Formula, Symmetry, Functional, Mean atomic volume [Å^3/atom]
TiGe, F-43m, r2SCAN, 24.7
Co₃Pd, No. 12, MACE-MPA-0 (machine-learned potential), 12.2